Computed values

Formula & Symmetry & Theory & Mean atomic volume [Å3/atom] \\
\hline
trigonal K$_{3}$LiCr$_{2}$Cl$_{9}$ & P-3m1 & r²SCAN+U & 23.7 \\